DFT results

| compound | space group | system | functional | remark | result |
|---|---|---|---|---|---|
| Ga2NiRh3 | P-3m1 | - | PBEsol | - | DOS within ~0.2 eV of E_F 0.948 states/eV per atom; degree of spin polarisation around E_F -20.68 %; maximum spin magnetic moment on a single atom 0.430 μ_B |
| IrNb5 | Cmmm | - | r2SCAN | - | volume 17.2 Å3/atom |
| C4F6 | R-3m | at 4.5 GPa | HSE06+D3 | - | calculated E_gap 7.43 eV |
| urea (CH4N2O) | P-421m | at 2 GPa | LDA | - | m_e* 0.78 m₀ |
| FeCo2PdN | P4/mmm | - | PET-OMat-S (machine-learned potential) | - | shear modulus (VRH average) 82.24 GPa; polycrystalline Young's modulus (Hill) 216.8 GPa; elastic stiffness coefficient c11 340.3 GPa; elastic stiffness coefficient c12 141.4 GPa; elastic stiffness coefficient c13 125.0 GPa; elastic stiffness coefficient c33 323.3 GPa |
| V2NbSi | Ama2 | - | AM05 | - | DOS within ~0.2 eV of E_F 1.320 states/eV per atom |
| SnZrS2Se2 | P3m1 | under biaxial strain of -1.2% in the (0001) plane | rev-vdW-DF2 | - | hole effective mass (harmonic mean over directions) 0.304 m₀; strain energy per atom 3.212 meV atom⁻¹; direction-averaged in-plane stress σ_ip (positive for tension) -1.740 GPa |
| CdZnCu2Mg4Ba2 | P4mm | - | LDA | doubtful | DOS within ~0.4 eV of E_F 0.588 states/eV per atom |
| InCuAu2 | I-4m2 | - | PBEsol | - | lowest zone-centre optic mode frequency (negative when imaginary) 68.21 1/cm |
| GaCoMnTi | F-43m | - | LDA | - | DOS within ~0.2 eV of E_F 1.048 states/eV per atom; average Fermi velocity 1.418 10⁵ m/s; degree of spin polarisation around E_F -84.64 %; shear modulus (VRH average) 104.9 GPa; polycrystalline Young's modulus (Hill) 272.1 GPa; elastic stiffness coefficient c11 331.1 GPa |
| PtCo8 | I4/mmm | uniaxial strain ε = +1% along [110] | MACE-MPA-0 (machine-learned potential) | - | volume 11.6 Å3/atom |
| PtW3Nb2 | Cmmm | - | SevenNet-l3i5 (machine-learned potential) | - | shear modulus (VRH average) 49.94 GPa; polycrystalline Young's modulus (Hill) 140.3 GPa; ν_H 0.404; longitudinal acoustic velocity (polycrystalline average) 4.471 km/s; transverse wave speed c_T in a polycrystalline solid 1.793 km/s; Debye temperature from elastic constants 237.0 K |
| In4NPSb2 | R3m | +1.5% biaxial strain in the (0001) plane | r2SCAN | - | DOS within ~0.2 eV of E_F 0.115 states/eV per atom; strain energy per atom 3.309 meV atom⁻¹; direction-averaged in-plane stress σ_ip (positive for tension) 1.397 GPa |
| SnPdTi6 | P3 | - | HSE06 | doubtful: it includes the strain energy of another functional's geometry | E − E(Pm-3 ordering) -16.58 meV atom⁻¹ |
| CuFeSi | P63/mmc | - | rev-vdW-DF2 | not the ground state | E_f -0.08 eV atom⁻¹ |
| Au3CuHf4Ge8 | I-42m | - | PET-OMat-S (machine-learned potential) | - | E_f -0.35 eV atom⁻¹ |